{"formula": "Au4In2Sb", "sg": "R-3m", "case": "(11-20) surface, 3.6 Å film", "xc": "DFT (PBEsol)", "⟨d_NN⟩ [Å]": 2.717, "distance between the top and bottom atomic planes of the slab [Å]": 2.956, "minimum nearest-neighbour distance [Å]": 2.690}
{"formula": "(001)-oriented Pd₄Al surface", "sg": "P2₁3", "case": "6.6 Å film", "xc": "r2SCAN meta-GGA", "⟨d_NN⟩ [Å]": 2.537, "distance between the top and bottom atomic planes of the slab [Å]": 5.755, "minimum nearest-neighbour distance [Å]": 2.433}
{"formula": "HfSnS4", "sg": "C2/c", "case": "sheet, 1 layer", "xc": "HSE06+D3", "⟨d_NN⟩ [Å]": 2.518, "thickness excluding van der Waals radii [Å]": 2.914, "a-axis lattice constant [Å]": 6.289, "unit-cell parameter b [Å]": 7.324}
{"formula": "Ti₂WRh", "case": "thin film exposing the (110) face, about 9 Å thick, with Cr for the outermost Ti", "xc": "DFT (PBEsol)", "⟨d_NN⟩ [Å]": 2.487, "thickness excluding van der Waals radii [Å]": 6.442, "separation between a replacement atom and the closest atom in the rest of the thin film [Å]": 2.416}
{"formula": "InGaSSe", "sg": "Cm", "case": "sheet, 1 layer", "xc": "r2SCAN+D3(BJ)", "⟨d_NN⟩ [Å]": 2.424, "thickness excluding van der Waals radii [Å]": 3.151, "a-axis lattice constant [Å]": 3.813, "unit-cell parameter b [Å]": 10.41}
{"formula": "(110)-oriented HfTaC₂ surface", "sg": "P4/nmm", "case": "11.3 Å film", "xc": "r2SCAN meta-GGA", "⟨d_NN⟩ [Å]": 2.184, "distance between the top and bottom atomic planes of the slab [Å]": 9.260, "minimum nearest-neighbour distance [Å]": 2.061}
{"formula": "Li₂TlAsI₆", "case": "thin film exposing the (112̄0) face, about 11 Å thick (on the ordered crystal's own axes), with Br for the outermost I", "xc": "DFT (PBEsol)", "⟨d_NN⟩ [Å]": 2.759, "thickness excluding van der Waals radii [Å]": 9.593, "separation between a replacement atom and the closest atom in the rest of the thin film [Å]": 2.507}
{"formula": "KHgSe", "case": "thin film exposing the (001) face, about 7 Å thick (on the ordered crystal's own axes), with Cs for the outermost K", "xc": "DFT (PBEsol)", "⟨d_NN⟩ [Å]": 2.959, "thickness excluding van der Waals radii [Å]": 5.157, "separation between a replacement atom and the closest atom in the rest of the thin film [Å]": 3.372}
{"formula": "(101̄1)-oriented SnSb₃ surface", "sg": "R3̄m", "case": "12.3 Å film", "xc": "r2SCAN meta-GGA", "⟨d_NN⟩ [Å]": 2.890, "distance between the top and bottom atomic planes of the slab [Å]": 9.743, "minimum nearest-neighbour distance [Å]": 2.858}
{"formula": "(101̄0)-oriented CsSnBi surface", "sg": "P6₃mc", "case": "11.9 Å film", "xc": "r2SCAN meta-GGA", "⟨d_NN⟩ [Å]": 3.286, "distance between the top and bottom atomic planes of the slab [Å]": 11.35, "minimum nearest-neighbour distance [Å]": 2.922}
{"formula": "(110)-oriented Hf₂NbAg surface", "sg": "P4/mmm", "case": "4.8 Å film", "xc": "r2SCAN meta-GGA", "⟨d_NN⟩ [Å]": 2.764, "distance between the top and bottom atomic planes of the slab [Å]": 2.417, "minimum nearest-neighbour distance [Å]": 2.731}
{"formula": "(100)-oriented Y₃BiTe₂ surface", "sg": "C2/m", "case": "12.3 Å film", "xc": "r2SCAN meta-GGA", "⟨d_NN⟩ [Å]": 3.072, "distance between the top and bottom atomic planes of the slab [Å]": 10.07, "minimum nearest-neighbour distance [Å]": 3.004}
{"formula": "RuIrCo4", "sg": "Amm2", "case": "(010) surface, 7.8 Å film", "xc": "DFT (PBEsol)", "⟨d_NN⟩ [Å]": 2.403, "distance between the top and bottom atomic planes of the slab [Å]": 6.454, "minimum nearest-neighbour distance [Å]": 2.324}
{"formula": "(001)-oriented Ti₅VRh₆ surface", "sg": "Immm", "case": "12.1 Å film", "xc": "r2SCAN meta-GGA", "⟨d_NN⟩ [Å]": 2.570, "distance between the top and bottom atomic planes of the slab [Å]": 10.53, "minimum nearest-neighbour distance [Å]": 2.477}
{"formula": "(100)-oriented Ta₄Mo surface", "sg": "I4/m", "case": "14.6 Å film", "xc": "r2SCAN meta-GGA", "⟨d_NN⟩ [Å]": 2.728, "distance between the top and bottom atomic planes of the slab [Å]": 13.52, "minimum nearest-neighbour distance [Å]": 2.687}
{"formula": "CsBF4", "sg": "Pnma", "case": "(001) surface, 11.5 Å film", "xc": "HSE06 hybrid DFT", "⟨d_NN⟩ [Å]": 1.683, "distance between the top and bottom atomic planes of the slab [Å]": 10.51, "minimum nearest-neighbour distance [Å]": 1.382}
{"formula": "(112̄0)-oriented NaGeP surface", "sg": "P6₃mc", "case": "7.2 Å film", "xc": "HSE06 hybrid DFT", "⟨d_NN⟩ [Å]": 2.514, "distance between the top and bottom atomic planes of the slab [Å]": 5.666, "minimum nearest-neighbour distance [Å]": 2.290}
{"formula": "(110)-oriented Ba₂Cd surface", "sg": "I4/mmm", "case": "8.9 Å film", "xc": "r2SCAN meta-GGA", "⟨d_NN⟩ [Å]": 3.566, "distance between the top and bottom atomic planes of the slab [Å]": 5.990, "minimum nearest-neighbour distance [Å]": 3.504}
{"formula": "(110)-oriented BaSrTe₂ surface", "sg": "P4/mmm", "case": "6.8 Å film", "xc": "HSE06 hybrid DFT", "⟨d_NN⟩ [Å]": 3.354, "distance between the top and bottom atomic planes of the slab [Å]": 3.549, "minimum nearest-neighbour distance [Å]": 3.266}
{"formula": "IrTe5", "sg": "C2/m", "case": "(010) surface, 4.1 Å film", "xc": "r2SCAN meta-GGA", "⟨d_NN⟩ [Å]": 2.591, "distance between the top and bottom atomic planes of the slab [Å]": 2.709, "minimum nearest-neighbour distance [Å]": 2.510}
{"formula": "NiSi2P3", "sg": "Imm2", "case": "(100) surface, 5.2 Å film", "xc": "r2SCAN meta-GGA", "⟨d_NN⟩ [Å]": 2.202, "distance between the top and bottom atomic planes of the slab [Å]": 4.588, "minimum nearest-neighbour distance [Å]": 2.148}
{"formula": "(100)-oriented Pd₄Ge surface", "sg": "Cmmm", "case": "4.0 Å film", "xc": "r2SCAN meta-GGA", "⟨d_NN⟩ [Å]": 2.448, "distance between the top and bottom atomic planes of the slab [Å]": 2.052, "minimum nearest-neighbour distance [Å]": 2.443}
{"formula": "CaYRh4Sn2", "sg": "P-6m2", "case": "(11-20) surface, 4.4 Å film", "xc": "r2SCAN meta-GGA", "⟨d_NN⟩ [Å]": 2.648, "distance between the top and bottom atomic planes of the slab [Å]": 2.724, "minimum nearest-neighbour distance [Å]": 2.602}
{"formula": "Sr₂RhCuO₆", "case": "thin film exposing the (100) face, about 10 Å thick, with S for the outermost O", "xc": "DFT (PBEsol)", "⟨d_NN⟩ [Å]": 2.033, "thickness excluding van der Waals radii [Å]": 11.82, "separation between a replacement atom and the closest atom in the rest of the thin film [Å]": 2.080}